Simulation summary

Task: estimate the r2SCAN+rVV10 result for CaBi2O(BO3)2 (#62).
Answer: electrons per atom (filled shells, Bi 6s) 1.7, band centre from the valence band top (filled shells, Bi 6s) -7.98 eV, electrons per atom (filled shells, Bi 6p) 1.4, band centre from the valence band top (filled shells, Bi 6p) -3.29 eV, electrons per atom (filled shells, B 2p) 1.0 and band centre from the valence band top (filled shells, B 2p) -4.39 eV

Q: What does DFT-r2SCAN give for LaIr2Si4 (#62)?
A: The absorption of a small sphere in water (400 to 700 nm) is 9.1 μm²/μm³ and the absorption of a small sphere in water (700 to 1350 nm) is 6.0 μm²/μm³.